Computed values

According to r²SCAN, Al₃BP₄ in P6₃mc has a D_calc of 2.475 g cm⁻³, a mean nearest-neighbour (NN) spacing of 2.137 angstrom, a unit-cell edge length a of 7.396 angstrom, a unit cell dimension c of 6.107 angstrom, an average distance between B and its 4 nearest neighbours of 2.032 angstrom and an average distance between Al and its 4 nearest neighbours of 2.362 angstrom.